First-principles data

formula; system; method; remark; result
theta-Al2O3; nitrogen-nitrogen pair (N(O)–N(O)), charge +2, at a 3-fold site of O, Ci symmetry, local vibrational mode: the only one, mainly a stretch of N-N; RPBE at r2SCAN's lattice; its lab check passed, but had no case like this; ν_harm 1464 cm-1
pristine Cu(111); "Si atom (in SiH; bonded to H, and to 4 Cu of the surface) of the adsorbed product of the step SiH2* → SiH* + H* (earlier: SiH4 dissociates at its bond to H, then the fragment gives H to the face), coverage 1.14 per nm²"; r2SCAN ΔSCF on r2SCAN+rVV10 geometries; "its lab check passed, but had no case like this; the product may have lower forms"; Si 2p3/2 binding energy (referenced to the Fermi level, calibrated to one measured line) 98.85 eV
nickel substituting for molybdenum next to one hydrogen adatom in free-standing monolayer 2H-MoS2; -; HSE06; "a hybrid suits the metal reservoir poorly; not checked against measurements"; formation energy when neutral (from fcc Ni, H2 gas and bcc Mo) 4.31 eV
bare (10-10)-oriented β-Si3N4 surface; "surface Si atom (bonded to 3 N, and to Cl of the adsorbate; 0.4 Å above the adsorbate-free surface's top heavy atom; Si-N 1.68 to 1.73 Å, Si-adsorbate Cl 2.20 Å) beside reacted ZrCl4 (split into Cl2Zr (on N and Si) and 2 × Cl (on Si)), coverage 0.76 per nm²"; HSE06 ΔSCF on r2SCAN+rVV10 geometries; "its lab check passed, but had no case like this; other products may be lower"; "binding energy Eb of the silicon 2p3/2 level with respect to the vacuum level of the surface without adsorbates (calibrated to one measured line) 108.73 eV; Si 2p3/2 relative binding energy (substrate line set to zero) 1.30 eV"